DFT results

Na5Ge2 (R-3m) / PBEsol / bulk modulus 20 GPa
In2Al3As3Bi2 (Imm2) / PBEsol / bulk modulus 53 GPa
RhSc3Y3Si2 (P-62m) / PET-MAD-S 1.6 (machine-learned potential) / bulk modulus 73 GPa
HfSr2S4 (I4/mmm) / MACE-MPA-0 (machine-learned potential) / bulk modulus 65 GPa
HfSe2Br2 (C2/m) / MACE-MPA-0+D3(BJ) (machine-learned potential) / bulk modulus 27 GPa
NiPt2Pd (P4/mmm) / EAM (force field) / bulk modulus 236 GPa
MoCuAl4 (P4/mmm) / PBEsol / bulk modulus 107 GPa
ZrY2N3 (P-3m1) / HSE06 / bulk modulus 204 GPa
PtTa2Zr2 (I4/mmm) / PET-OMAD-S (machine-learned potential) / bulk modulus 154 GPa
Ba2AsCl (R-3m) / LDA / bulk modulus 33 GPa
In3HgCd2Sb3S3 (Cm) / PBEsol / bulk modulus 46 GPa
SrCaLa2Cu (P4/mmm) / MACE-MPA-0 (machine-learned potential) / bulk modulus 27 GPa
PtBr2ClI (C2/m) / rev-vdW-DF2 / bulk modulus 25 GPa
WTaSSe3 (P3m1) / HSE06+D3(BJ) / bulk modulus 68 GPa
CoRuZrSc (P4mm) / HSE06 / bulk modulus 157 GPa
PtCu2Ni (P4/mmm) / PBEsol / bulk modulus 214 GPa